Calculated properties

1. monoclinic Pd₄CuSe (C2/m, #12): MACE-MPA-0 (machine-learned potential) ΔHf -0.10 eV/atom
2. rhombohedral Nb₂Hf₃O₁₀ (R3̄m, #166): GGA-PBEsol ΔHf -3.13 eV/atom
3. triclinic C₁₆Co₂F₂₄Se₈ (P1̄, #2): r2SCAN+rVV10 ΔHf -1.06 eV/atom
4. orthorhombic AuUCsS₃ (Cmcm, #63): r²SCAN (remark: doubtful: the cell isn't fully relaxed) ΔHf -1.40 eV/atom